First-principles data

Q: What does the RPA on a reaction (on r²SCAN's orbitals, with some energies from r²SCAN) give for hexagonal Ir$_3$CaB$_2$ (P6/mmm, hexagonal) (remark: from its rivals)?
A: The energy released by reactive uptake of N$_2$ in the random-phase approximation is 3.01 eV per molecule.